First-principles data

Compound, Case, Functional, Remark, Polarisation along the film normal at mid-thickness as a proportion of its bulk value [%]
a shorted capacitor of wurtzite ZnO (0001) between Si-ended CoSi2(111) electrodes, "8 cation planes thick, fluorite-type CoSi2 strained to fit the film, abrupt single-domain model", r2SCAN+rVV10, "not checked against measurements; an electrode reconstructed; carriers spilled into the film in r2SCAN+rVV10, so barriers and fields reflect a pinned band edge, not the interface", 103
ferroelectric t-PbTiO3(001) (P4mm) between (001)-oriented platinum plates with no voltage across them, "17 cation planes thick, ending in PbO, fcc Pt strained to fit the film, abrupt single-domain model, with La in place of all the outermost cations at its top interface, polarized toward the top interface", r2SCAN+rVV10, "not checked against measurements; carriers spilled into the film in r2SCAN+rVV10, so barriers and fields reflect a pinned band edge, not the interface", 64
shorted thin-film capacitor of wurtzite-structured GaN(0001) with Ti-terminated TiC(111) as top and bottom electrodes, "8 cation planes thick, rock-salt TiC strained to fit the film, abrupt single-domain model", r2SCAN+rVV10, "not checked against measurements; a band edge is near the Fermi level in r2SCAN+rVV10, so carriers may spill into the film", 102
shorted metal-ferroelectric-metal structure of Pca2_1 HfO2(001) with V(110) as top and bottom electrodes, "8 cation planes thick, bcc V strained to fit the film, abrupt single-domain model, polarization counted from cubic fluorite", r2SCAN+rVV10, not checked against measurements, 95
(001)-oriented ferroelectric PbTiO3 film (P4mm) sandwiched between short-circuited TiN(001) electrodes, "17 cation planes thick, ending in PbO, rock-salt TiN strained to fit the film, abrupt single-domain model", r2SCAN+rVV10, "not checked against measurements; the electrode is strained by up to 8.1%; carriers spilled into the film in r2SCAN+rVV10, so barriers and fields reflect a pinned band edge, not the interface", 100
shorted metal-ferroelectric-metal structure of Pca2_1 Hf0.5Zr0.5O2(001) with Mo(111) as top and bottom electrodes, "8 cation planes thick, ordered alloy, bcc Mo strained to fit the film, abrupt single-domain model, polarization counted from cubic fluorite", r2SCAN+rVV10, not checked against measurements; the electrode is strained by up to 6.3%; an electrode reconstructed, 118
a shorted capacitor of wurtzite Al0.67Sc0.33N (0001) between Pt(111) electrodes, "8 cation planes thick, ordered alloy with zigzag chains of the rarer cation, fcc Pt strained to fit the film, abrupt single-domain model, with 1/3 H added for each outermost cation at its top interface, polarized toward the top interface", r2SCAN+rVV10, not checked against measurements, 101
shorted metal-ferroelectric-metal structure of Pca2_1 ZrO2(001) with Mo(110) as top and bottom electrodes, "8 cation planes thick, bcc Mo strained to fit the film, abrupt single-domain model, polarization counted from cubic fluorite", r2SCAN+rVV10, not checked against measurements, 98
"HfN/o-Hf0.5Zr0.5O2/HfN stack in short circuit ((001)-oriented Pca2_1 film, Hf-terminated (111) electrodes)", "8 cation planes thick, ordered alloy, rock-salt HfN strained to fit the film, abrupt single-domain model, polarization counted from cubic fluorite", r2SCAN+rVV10, not checked against measurements; the electrode is strained by up to 5.3%; the film became distorted at an interface, 91
ferroelectric t-BaTiO3(001) (P4mm) between (001)-oriented gold plates with no voltage across them, "16 cation planes thick, ending in TiO2 below and BaO above, fcc Au strained to fit the film, abrupt single-domain model, polarized toward the top interface", r2SCAN+rVV10, "not checked against measurements; a band edge is near the Fermi level in r2SCAN+rVV10, so carriers may spill into the film", 103
P4mm PbTiO3(001) slab between two SrO-terminated SrRuO3(001) electrodes held at the same potential, "17 cation planes thick, ending in TiO2, cubic perovskite SrRuO3 strained to fit the film, abrupt single-domain model", r2SCAN+rVV10, "not checked against measurements; carriers spilled into the film in r2SCAN+rVV10, so barriers and fields reflect a pinned band edge, not the interface", 50
a shorted capacitor of polar (Pca21) HfO2 (001) between Mo(110) electrodes, "4 cation planes thick, bcc Mo strained to fit the film, abrupt single-domain model, polarization counted from cubic fluorite", r2SCAN+rVV10, "not checked against measurements; rough, as the film has no bulk-like middle", 110
short-circuited RuAl/BaTiO3/RuAl (001) heterostructure with Ru-terminated RuAl and with BaTiO3 in the tetragonal P4mm phase, "16 cation planes thick, ending in TiO2 below and BaO above, CsCl-type RuAl strained to fit the film, abrupt single-domain model, polarized away from the top interface", r2SCAN+rVV10, "not checked against measurements; the electrode is strained by up to 5.9%; carriers spilled into the film in r2SCAN+rVV10, so barriers and fields reflect a pinned band edge, not the interface", 97
parallel-plate capacitor of wurtzite-type Al0.67Sc0.33N(0001) with both Al(111) plates grounded, "8 cation planes thick, ordered alloy with zigzag chains of the rarer cation, fcc Al strained to fit the film, abrupt single-domain model, with 1 N added for each outermost cation at its top interface, polarized away from the top interface", r2SCAN+rVV10, not checked against measurements; an electrode reconstructed, 97
shorted metal-ferroelectric-metal structure of Pca2_1 Hf0.5Zr0.5O2(001) with W(110) as top and bottom electrodes, "8 cation planes thick, ordered alloy, bcc W strained to fit the film, abrupt single-domain model, polarization counted from cubic fluorite, with 1/2 F added for each outermost cation at its top interface, polarized away from the top interface", r2SCAN+rVV10, not checked against measurements, 110
a shorted capacitor of tetragonal (P4mm) BaTiO3 (001) between RuO2-ended SrRuO3(001) electrodes, "17 cation planes thick, ending in BaO, cubic perovskite SrRuO3 strained to fit the film, abrupt single-domain model, with La in place of all the outermost cations at its top interface, polarized away from the top interface", r2SCAN+rVV10, "not checked against measurements; a band edge is near the Fermi level in r2SCAN+rVV10, so carriers may spill into the film", 92
a shorted capacitor of polar (Pca21) ZrO2 (001) between SrO-ended SrVO3(001) electrodes, "8 cation planes thick, cubic perovskite SrVO3 strained to fit the film, abrupt single-domain model, polarization counted from cubic fluorite", r2SCAN+rVV10, not checked against measurements; the electrode is strained by up to 6.3%, 113
P4mm KNbO3(001) slab between two SrO-terminated SrVO3(001) electrodes held at the same potential, "17 cation planes thick, ending in NbO2, cubic perovskite SrVO3 strained to fit the film, abrupt single-domain model", r2SCAN+rVV10, "not checked against measurements; carriers spilled into the film in r2SCAN+rVV10, so barriers and fields reflect a pinned band edge, not the interface", 69
"shorted ZrO2 FeCAP (Pca21 phase, (001) orientation) with NiAl(110) on both sides", "8 cation planes thick, CsCl-type NiAl strained to fit the film, abrupt single-domain model, polarization counted from cubic fluorite", r2SCAN+rVV10, not checked against measurements; the electrode is strained by up to 7.8%; an electrode reconstructed, 95
ferroelectric t-BaTiO3(001) (P4mm) between (001)-oriented iridium plates with no voltage across them, "17 cation planes thick, ending in BaO, fcc Ir strained to fit the film, abrupt single-domain model", r2SCAN+rVV10, "not checked against measurements; carriers spilled into the film in r2SCAN+rVV10, so barriers and fields reflect a pinned band edge, not the interface", 123
shorted metal-ferroelectric-metal structure of Pca2_1 Hf0.5Zr0.5O2(001) with Ni(110) as top and bottom electrodes, "8 cation planes thick, ordered alloy, fcc Ni strained to fit the film, abrupt single-domain model, polarization counted from cubic fluorite", r2SCAN+rVV10, not checked against measurements, 116
ferroelectric t-BaTiO3(001) (P4mm) between (001)-oriented rhodium plates with no voltage across them, "17 cation planes thick, ending in TiO2, fcc Rh strained to fit the film, abrupt single-domain model", r2SCAN+rVV10, "not checked against measurements; carriers spilled into the film in r2SCAN+rVV10, so barriers and fields reflect a pinned band edge, not the interface", 76
a shorted capacitor of wurtzite GaN (0001) between W(110) electrodes, "8 cation planes thick, bcc W strained to fit the film, single domain", r2SCAN+rVV10, "not checked against measurements; an interface reacted; a band edge is near the Fermi level in r2SCAN+rVV10, so carriers may spill into the film", 102
ferroelectric t-BaTiO3(001) (P4mm) between (001)-oriented iron plates with no voltage across them, "17 cation planes thick, ending in TiO2, bcc Fe strained to fit the film, abrupt single-domain model", r2SCAN+rVV10, "not checked against measurements; carriers spilled into the film in r2SCAN+rVV10, so barriers and fields reflect a pinned band edge, not the interface", 90